The reaction [C5H7O2]* + Hf(NEtMe)4 → NEtMe* + [C5H7O2]Hf(NEtMe)3* (Hf(NEtMe)4 = tetrakis(ethylmethylamido)hafnium) at a full inhibitor layer of acetylacetone (enol) (bound by Hacac + OH* → C5H7O2* + H2O; 3.3 per nm²), less one molecule per cell, on amorphous HfO2 with 6.7 OH per nm² (1.19 nm² cell) was studied in r2SCAN+rVV10 (remark: not checked against measurements; crowded by its periodic images; from a constrained structure, not a true saddle; one patch of a glass that a learned potential made), where its activation barrier from the adsorbed state equals 2.23 eV.
The etch step F2(g) → F (on a further Si and a further Si) + F (on the site's own Si), with the surface's Si-Si parted (the first reaction of F2 near the Si-Ge back bond of (*Ge)2SiF2; once the site has reacted with 1 F2; Ge in place of three of the site's Si neighbours) on silicon (100)-(2×1) with a single fluorine on each dimer atom (1.18 nm² cell) was studied in HSE06-D3(BJ)//r2SCAN+rVV10 (remark: r2SCAN+rVV10 missed its lab check on barriers; another bond may react more easily; the saddle may be that of another motion), where its activation energy from the adsorbed state equals 0.11 eV, its ΔETS (relative to the separated reactants) equals 0.07 eV, its reverse barrier equals 5.88 eV and its effective barrier, defined as the largest rise from any state to a later state equals 0.11 eV.
Within ωB97M-V//r2SCAN+rVV10, the reaction APTES → C9H22NO3Si* + H* (by N-H scission, opening one of the surface's Si-O bonds; APTES = (3-aminopropyl)triethoxysilane) on methylated amorphous SiO2 (a model of SiOCH), with 2.8 Si-CH3 and 1.4 OH per nm² (1.45 nm² cell) (remark: r2SCAN+rVV10 missed its lab check on barriers; one patch of a glass that a learned potential made; the slab may have a lower form) is found to have an activation barrier from the adsorbed state of 1.35 eV and a saddle-point energy relative to the isolated reactants of -0.14 eV.
The reaction RuCpEt(CO)2 → Ru(C5H5)Et(CO)* + CO (RuCpEt(CO)2 = dicarbonyl(cyclopentadienyl)(ethyl)ruthenium) on β-Si3N4(0001) slab carrying 6.0 OH and 6.0 NH surface groups per nm² (1.50 nm² cell) was studied in optB88-vdW//r2SCAN+rVV10 (remark: r2SCAN+rVV10 missed its lab check on barriers; the slab has a lower form), where its activation barrier from the adsorbed state equals 2.06 eV and its saddle-point energy relative to the isolated reactants equals 1.24 eV.
Within rev-vdW-DF2//r2SCAN+rVV10, the etch step *RuCl2 + *Cl → RuCl3(g) (the Ru is an adatom, and takes Cl from the terrace) on Ru(0001) at a terrace loading of 6.0 Cl/nm² (1.01 nm² cell) (remark: not checked against measurements) is found to have an activation energy of 0.10 eV.
The reaction MoOCl4 → MoOCl3* + Cl* on amorphous MoO3 with 4.1 OH per nm² (a model of molybdenum's native oxide) (1.46 nm² cell) was studied in ωB97M-V//r2SCAN+rVV10 (remark: r2SCAN+rVV10 missed its lab check on barriers; from a constrained structure, not a true saddle; one patch of a glass that a learned potential made), where its activation barrier from the adsorbed state equals 0.70 eV and its saddle-point energy relative to the isolated reactants equals -0.17 eV.
Within r2SCAN+rVV10, the reaction H* + H* → H2(g) (recombinative desorption) at neighbouring atoms of two dimers in one row (Si-H and Si-H) on Si(001)-(2×1):H with one C atom at the nearest non-bonded equivalent top-layer site to the reaction site (2.36 nm² cell) (remark: this method missed its lab check on barriers) is found to have an activation energy of 2.34 eV, an energy barrier of the reverse surface reaction, from adsorbed products of 0.11 eV and an overall activation energy, largest rise from any state to a later one, with desorption included of 2.34 eV.
The etch step *TiCl3 + HCl(g) → *TiCl3-Cl + H (on 1 O) (HCl splitting its H-Cl bond; once the site has reacted with 3 HCl) on adsorbate-free anatase TiO2(101) (1.16 nm² cell) was studied in ωB97M-V//r2SCAN+rVV10 (remark: not checked against measurements; a higher saddle may lie on the way; a lower path may exist; the saddle covers only a later part of the step; the saddle may be that of another motion), where its activation energy from the adsorbed state equals 0.39 eV and its ΔETS (relative to the separated reactants) equals -0.27 eV.
Within RPBE//r2SCAN+rVV10, the etch step (*Si)2(*SiH)GeH + H2O(g) → (*Si)(*SiH)GeH(OH) + *SiH (H2O breaking the Ge-Si back bond) on Si0.5Ge0.5(100)-(2×1), with one H on each dimer atom (at a site where one Ge atom starts bonded to H at 1.54, Si at 2.40, Si at 2.41, Si at 2.44 Å, 1.22 nm² cell) (remark: r2SCAN+rVV10 missed its lab check on barriers; one random arrangement of the alloy) is found to have an activation energy from the adsorbed state of 1.79 eV, a ΔETS (relative to the separated reactants) of 1.91 eV, a reverse barrier of 0.92 eV and an effective barrier, defined as the largest rise from any state to a later state of 1.91 eV.
The reaction Ru(EtCp)* + H2 → RuH(EtCp)* + H* (with that H on an atom that held the fragment) on amorphous Ta2O5 with 4.7 OH per nm², carrying the product of O-H* + Ru(EtCp)2 → O-Ru(EtCp)* + EtCpH (1.27 nm² cell) was studied in optB88-vdW//r2SCAN+rVV10 (remark: not checked against measurements; one patch of a glass that a learned potential made; the adsorbed molecule has a nearly broken bond; the slab has a lower form), where its activation barrier from the adsorbed state equals 1.23 eV.
The ligand transfer O* + CF4 → O-CF3* + F*, which hands F to a top Al atom (originally bonded to 3 O) on clean α-Al2O3(0001) (1.37 nm² cell) was studied in r2SCAN+rVV10 (remark: not checked against measurements), where its activation energy from the adsorbed state equals 1.69 eV, its ΔETS (relative to the separated reactants) equals 1.23 eV and its effective barrier, defined as the largest rise from any state to a later state equals 1.69 eV.
The reaction RuO3(OH)* + H2 → (RuO3(OH)·H2)* (with its H-H bond parted) on hydroxylated monoclinic ZrO2(-111), with 4.5 bridging OH per nm², carrying the product of O-H* + RuO4 → O-RuO3(OH)* (1.33 nm² cell) was studied in HSE06-D3(BJ)//r2SCAN+rVV10 (remark: not checked against measurements), where its activation barrier from the adsorbed state equals 0.12 eV, its saddle-point energy relative to the isolated reactants equals 0.01 eV and its reaction energy with the products still adsorbed, referenced to the separated reactants equals -4.13 eV.
The reaction AsH2C(CH3)3(g) → AsHC(CH3)3* + H* (dissociative adsorption) at the two atoms of one dimer (bare Ge and bare Ge) on bare Ge(001)-2×1 surface (2.56 nm² cell) was studied in RPBE//r2SCAN+rVV10 (remark: r2SCAN+rVV10 missed its lab check on barriers), where its activation energy from the adsorbed state equals 0.67 eV, its energy of the transition state above the separated reactants equals 0.41 eV and its reverse barrier equals 1.06 eV.
The reaction EtI → C2H4* + I* + H* (in which further bonds part too; EtI = iodoethane) on bare (110) face of tungsten (1.13 nm² cell) was studied in rev-vdW-DF2//r2SCAN+rVV10 (remark: r2SCAN+rVV10 missed its lab check on barriers; a structure isn't fully relaxed), where its activation barrier from the adsorbed state equals 0.19 eV and its saddle-point energy relative to the isolated reactants equals -1.14 eV.
Within RPBE//r2SCAN+rVV10, the reaction AcOH → C2H3O* + O* + H* (in which further bonds part too; AcOH = acetic acid) on bare (110) face of molybdenum (1.12 nm² cell) (remark: r2SCAN+rVV10 missed its lab check on barriers; the adsorbed molecule has a nearly broken bond) is found to have an activation barrier from the adsorbed state of 0.52 eV.
Within r2SCAN+rVV10, the reaction Cl* + H* → HCl(g) (recombinative desorption) at neighbouring atoms of two dimers in one row (Ge-Cl and Ge-H) on otherwise clean Ge(001)-2x1, the first atom's dimer partner being one C atom (2.56 nm² cell) (remark: this method missed its lab check on barriers) is found to have an activation energy of 1.67 eV and an energy barrier of the reverse surface reaction, from adsorbed products of 0.15 eV.